DFT results

Formula  Space group  Case  Functional  Remark  Highest Γ-point phonon frequency [cm-1]
tetragonal gold zinc tin sulfide (Au2ZnSnS4)  I-42m  -  PET-MAD-S 1.6 (machine-learned potential)  without LO-TO splitting  309
orthorhombic Ta-W compound Ta11W  Cmmm  -  EAM (force field)  without LO-TO splitting  166
ScCu4Sb2  P42/mnm  -  PET-OMat-S (machine-learned potential)  without LO-TO splitting  208
hexagonal Mg3Y3RhAgAu  P-6  -  PET-MAD-S 1.6 (machine-learned potential)  without LO-TO splitting  266
monoclinic In2B4PSb5  Cm  -  PET-OMat-S (machine-learned potential)  without LO-TO splitting  635
triclinic C4H12F4O2Se2Sn2  P-1  2 GPa  r2SCAN+D3(BJ)  without LO-TO splitting  3204
hexagonal zirconium chromium germanide (ZrCr6Ge6)  P6/mmm  -  PET-OMat-S (machine-learned potential)  without LO-TO splitting  328
Ni5Au3In4  P3m1  -  PET-OMat-S (machine-learned potential)  without LO-TO splitting  189
Ti2HfIr2CoAl2  P-4m2  -  PBEsol  without LO-TO splitting  365
tetragonal ruthenium vanadium oxide (Ru2VO6)  P4_2/mnm  -  HSE06  without LO-TO splitting  733
monoclinic iron platinum antimonide (FePtSb6)  C2/m  -  PET-OMat-S (machine-learned potential)  without LO-TO splitting  275
trigonal Ni-Au-Al compound NiAuAl4  P3m1  -  PET-OMat-S (machine-learned potential)  without LO-TO splitting  350
rhombohedral In7PBi4Sb2  R3m  -  SevenNet-l3i5 (machine-learned potential)  without LO-TO splitting  276
trigonal ZnHgSSe  P3m1  biaxially strained by -4.5% in the (10-10) plane  Stillinger-Weber (force field)  without LO-TO splitting  426
orthorhombic lanthanum scandium telluride (La2ScTe)  Cmme  -  PBEsol  without LO-TO splitting  176
tetragonal Ti-Co-Sn compound TiCo2Sn  P4/mmm  +1% (001) biaxial strain, out-of-plane dimension fixed  PBEsol  without LO-TO splitting  269